Sr/Si co-doped zinc-blende GaN (4.17% Sr and 4.17% Si, as fractions of cation sites), zero external stress, random alloy modelled by one Ga44Sr2Si2N48 SQS; r²SCAN (remark: not checked against measurements); lattice constant a: 4.527 Å
AlN, layered hexagonal, buckling suppressed by constraint, cation-site dopants Zn (16.7%) and Si (16.7%), in-plane cell vectors of the wurtzite phase's (0001) plane scaled by +2% biaxial strain, one special quasi-random Al32Zn8Si8N48 cell; r2SCAN+rVV10 (remark: not checked against measurements); lattice constant a: 3.160 Å; lattice constant c: 4.417 Å
Sc/H co-substituted polar orthorhombic ZrO2, Sc at 3.12% of the cation sublattice and H at 1.56% of the anion sublattice, zero external stress, random alloy modelled by one Zr31ScO63H SQS; GGA-PBEsol (remark: not checked against measurements); lattice constant a: 5.251 Å; lattice constant b: 5.049 Å; lattice constant c: 5.072 Å
AlN, layered hexagonal, buckling suppressed by constraint, cation-site dopants Mg (16.7%) and Zr (16.7%), in-plane cell vectors of the wurtzite phase's (0001) plane scaled by 0% biaxial strain, one special quasi-random Al32Mg8Zr8N48 cell; GGA-PBEsol (remark: not checked against measurements); lattice constant a: 3.251 Å; lattice constant c: 4.523 Å